Calculated properties

When the (111) surface of UN2 in Fm-3m (18.1 Å film) is calculated with rSCAN, the calculated Eg is 0.9 eV.
When tellurium on the selenium site (TeSe) in Pd₅HgSe in P4/mmm (1-in-4 replacement) is calculated with optPBE-vdW, the mean density of states in a window of roughly ±0.4 eV centred on EF is 0.381 states/eV per atom.